Task: estimate the r²SCAN+U result for V15Mg7LiAsO32 [P1].
Answer: ρ 4.26 g/cm³ and formation energy ΔEcp relative to the most competing phases 27 meV per atom

Q: What does r²SCAN+rVV10 give for Cs2CdZn5O7 [Pmn21]?
A: The ρ is 6.23 g/cm³, the formation energy ΔEcp relative to the most competing phases is 36 meV per atom and the cohesive energy Ec is 3.62 eV atom⁻¹.

Q: What does DFT (r2SCAN) give for clinoenstatite (MgSiO3)?
A: The ρ is 3.21 g/cm³ and the cohesive energy Ec is 6.05 eV atom⁻¹.
When it is measured, the density is 3.192 g/cm³ (monoclinic pyroxene (clinoenstatite)).

Q: What does DFT (r2SCAN) give for GdBaB3C3 [Cmce]?
A: The ρ is 5.25 g/cm³, the formation energy ΔEcp relative to the most competing phases is 1 meV per atom, the cohesive energy Ec is 6.37 eV atom⁻¹ and the total DOS at the Fermi energy is 0.19 per eV per atom.

Task: estimate the DFT (r2SCAN) result for the calcium titanium oxide CaTiO3 [R3c].
Answer: ρ 3.98 g/cm³, formation energy ΔEcp relative to the most competing phases 10 meV per atom and cohesive energy Ec 6.50 eV atom⁻¹
When CaTiO3 (perovskite, Pnma) is measured, the density is 4 g/cm³ (specific gravity).

Task: estimate the DFT (r2SCAN) result for Ba3Al4Sb2Si4O22 [P-3].
Answer: ρ 3.91 g/cm³, formation energy ΔEcp relative to the most competing phases 2 meV per atom and cohesive energy Ec 6.02 eV atom⁻¹

Q: What does r²SCAN+rVV10 give for ZnGe2P2 [I4_1/amd]?
A: The ρ is 4.44 g/cm³, the formation energy ΔEcp relative to the most competing phases is 51 meV per atom and the cohesive energy Ec is 3.55 eV atom⁻¹.

Task: estimate the DFT (r2SCAN) result for Cu3Au3Ga2Al intermetallic [P-62m].
Answer: ρ 11.89 g/cm³, cohesive energy Ec 3.57 eV atom⁻¹ and total DOS at the Fermi energy 0.296 per eV per atom

Task: estimate the DFT (r2SCAN) result for the rubidium aluminum telluride RbAlTe2 [I4/mcm].
Answer: ρ 4.38 g/cm³, formation energy ΔEcp relative to the most competing phases 18 meV per atom and cohesive energy Ec 3.19 eV atom⁻¹

Task: estimate the DFT (r2SCAN) result for Hf6Rh7Al16 intermetallic [Fm-3m].
Answer: ρ 8.10 g/cm³, formation energy ΔEcp relative to the most competing phases -30 meV per atom, cohesive energy Ec 5.47 eV atom⁻¹ and total DOS at the Fermi energy 0.55 per eV per atom

Task: estimate the r²SCAN+rVV10 result for the potassium gallium chloride KGa3Cl8 [P2/c].
Answer: ρ 2.72 g/cm³, formation energy ΔEcp relative to the most competing phases 14 meV per atom and cohesive energy Ec 3.22 eV atom⁻¹

Q: What does DFT-PBEsol give for the scandium titanium nitride ScTi5N4 [P-1]?
A: The ρ is 4.88 g/cm³, the formation energy ΔEcp relative to the most competing phases is 12 meV per atom and the total DOS at the Fermi energy is 0.42 per eV per atom.